Simulation summary

hybrid DFT (HSE06) gives an Ag₅BiPd₆(010) slab (Cmmm, #65) (film 18.7 angstroms in thickness) a density of states within about 0.2 eV of the Fermi level of 0.242 states/eV per atom. DFT (r2SCAN) gives a FeV₁₁(001) slab (Immm, #71) (film 6.2 angstroms in thickness) a density of states within about 0.2 eV of the Fermi level of 1.448 states/eV per atom. DFT-PBEsol predicts that a film with its surfaces parallel to the (001) planes of F₃InLi (thickness t ≈ 13 Å (ordered-cell indices), Al substitution at the outermost In sites) has a density of states within about 0.2 eV of the Fermi level of 0.365 states/eV per atom. SG4 gives the (100) surface of YCoGe2 (Cmcm) (8.2 Å film) a density of states within about 0.2 eV of the Fermi level of 0.758 states/eV per atom. HISS+SOC gives a (100) film of TaV5C4 (about 12 Å thick (on the ordered crystal's own axes)) (remark: doubtful: the run may have ended in a false, metastable or unconverged electronic or spin state) a density of states within about 0.2 eV of the Fermi level of 0.340 states/eV per atom. DFT (r2SCAN) predicts that a film with its surfaces parallel to the (100) planes of MoNb₂TaW₂ (thickness t ≈ 10 Å (ordered-cell indices), Co substitution at the outermost Mo sites) has a density of states within about 0.2 eV of the Fermi level of 0.893 states/eV per atom, a spin polarisation near the Fermi level of -4.39 % and a largest spin moment on one atom of 1.805 μB. DFT (r2SCAN) predicts that the (110) surface of IrCoAl2 (P4/mmm) (6.2 Å film) has a density of states within about 0.2 eV of the Fermi level of 0.482 states/eV per atom, a spin polarisation near the Fermi level of -15.71 % and a largest spin moment on one atom of 1.183 μB. BEEF-vdW predicts that a Fe₂Ir(100) slab (C2/m, #12) (film 4.2 angstroms in thickness) has a density of states within about 0.2 eV of the Fermi level of 1.250 states/eV per atom, a spin polarisation near the Fermi level of -29.61 % and a largest spin moment on one atom of 2.982 μB. DFT (r2SCAN) gives a LaY₄(0001) slab (R-3m, #166) (film 14.4 angstroms in thickness) a density of states within about 0.2 eV of the Fermi level of 1.683 states/eV per atom. DFT (r2SCAN) predicts that a BaGa₂Pd₂Y(11-20) slab (P-3m1, #164) (film 4.5 angstroms in thickness) has a density of states within about 0.2 eV of the Fermi level of 0.835 states/eV per atom. vdW-DF-cx predicts that a CoNbSi(001) slab (P4/nmm, #129) (film 18.5 angstroms in thickness) has a density of states within about 0.2 eV of the Fermi level of 0.530 states/eV per atom. hybrid DFT (HSE06) predicts that a C₂CuGaNb₄(11-20) slab (P-6m2, #187) (film 4.7 angstroms in thickness) has a density of states within about 0.2 eV of the Fermi level of 0.354 states/eV per atom.